Compound; Symmetry; System; Theory; Remark; Result
Nb2CN; P3m1; -; DFT (PBEsol); -; cell volume per atom 11 Å³/atom
Mo1 Ta4(1 0 1) surface; #139; 9.5 Å thick film; r2SCAN+SOC; doubtful: it includes the strain energy of another functional's geometry; γ_surf 3.0 J m-2